First-principles data

* Cr2B (space group I4/mcm), (112) surface, no spin: r²SCAN surface formation energy 3.79 J/m^2
* SnGe<sub>2</sub>Sb (space group Imma): r²SCAN volume per atom 29.3 Å³/atom
* 1T-titanium diselenide(0001) surface (space group P-3m1): r²SCAN+D4 surface formation energy 0.15 J/m^2
* BaMgO<sub>2</sub> (space group C2/c), spin-unpolarized: r²SCAN theoretical smallest valence-to-conduction band separation at the same k-point 3.00 eV